Calculated properties

K₃Cr₄F₁₂ [R3̄m, No. 166] was studied in r2SCAN+U, where its net magnetic moment μ equals 0.8 μB/atom. CsTlAgF₆ [I4̄m2, No. 119] was studied in DFT-r2SCAN, where its net magnetic moment μ equals 0.0 μB/atom. Within r2SCAN+rVV10, SrBr₂ [Pnma, No. 62] is found to have a net magnetic moment μ of 0.0 μB/atom. LaNiAc2O6 [P2/m] was studied in DFT-r2SCAN (remark: the magnetic order is undecided), where its net magnetic moment μ equals 0.1 μB/atom. Within DFT-r2SCAN, LaNi₃CuAl [P2/m, No. 10] is found to have a net magnetic moment μ of 0.0 μB/atom. Ni3Si8O19 [P1] was studied in r2SCAN+U (remark: the magnetic order is undecided), where its net magnetic moment μ equals 0.2 μB/atom. AlBO₃ [I4̄m2, No. 119] was studied in DFT-PBE, where its net magnetic moment μ equals 0.0 μB/atom. Ca₃WO₆ [R3̄, No. 148] was studied in DFT-r2SCAN, where its net magnetic moment μ equals 0.0 μB/atom. Within DFT-r2SCAN, KRu(SO₄)₂ [R3̄, No. 148] (remark: the magnetic order is undecided) is found to have a net magnetic moment μ of 0.0 μB/atom. Within r2SCAN+rVV10, CsUS3 [P63/mmc] is found to have a net magnetic moment μ of 0.0 μB/atom. Zr2MoO4(PO4)2 [C2/c] was studied in r2SCAN+U, where its net magnetic moment μ equals 0.0 μB/atom. Within r2SCAN+U, wolframite-type MnMoO4 [P2/c] is found to have a net magnetic moment μ of 0.0 μB/atom. Within DFT-r2SCAN, Rb3MnO3 [C2/m] is found to have a net magnetic moment μ of 0.0 μB/atom. SrZn₂P₂ [P3̄m1, No. 164] was studied in DFT-PBE, where its net magnetic moment μ equals 0.0 μB/atom. N2S5O7 [P1] was studied in r2SCAN+D4, where its net magnetic moment μ equals 0.0 μB/atom. Within DFT-r2SCAN, Rb₂SiF₆ [Fm3̄m, No. 225] is found to have a net magnetic moment μ of 0.0 μB/atom. Pb₂ZnTeO₆ [C2/m, No. 12] was studied in DFT-r2SCAN, where its net magnetic moment μ equals 0.0 μB/atom. MgMnO₂ [R3̄m, No. 166] was studied in r2SCAN+U, where its net magnetic moment μ equals 0.0 μB/atom. BiAl₂AsO₆ [P1̄, No. 2] was studied in r2SCAN+rVV10, where its net magnetic moment μ equals 0.0 μB/atom. RbAuTiTe3 [P21/m] was studied in r2SCAN+rVV10, where its net magnetic moment μ equals 0.0 μB/atom. Within DFT-r2SCAN, Ta₇Ru₆B₈ [P6/m, No. 175] is found to have a net magnetic moment μ of 0.0 μB/atom. BaCu2SiS4 [I222] was studied in r2SCAN+rVV10, where its net magnetic moment μ equals 0.0 μB/atom. NaAgAl₂S₄ [Pc, No. 7] was studied in DFT-r2SCAN, where its net magnetic moment μ equals 0.0 μB/atom. NaHgF₄ [I4̄m2, No. 119] was studied in DFT-r2SCAN, where its net magnetic moment μ equals 0.0 μB/atom.